DFT results

Compound  Space group  Method  Formation energy [eV/atom]
Ca2RuSi2  C2/m  r²SCAN+rVV10  -0.62
CsScGeBr6  P312  PET-OMat-S (machine-learned potential)  -1.55